Computed values

formula & case & method & remark & binding energy (positive if bound) relative to interstitial H 1.0 Å into the amorphous Al2O3 (Fermi level at mid-gap of monolayer MoS2) [eV] \\
\hline
V_S + H near the interface of amorphous Al$_2$O$_3$ on single-layer MoS$_2$ & 1.5 Å into the monolayer MoS2 from interface 1 & r²SCAN+rVV10 & one site in one model; not checked against measurements & -0.53 \\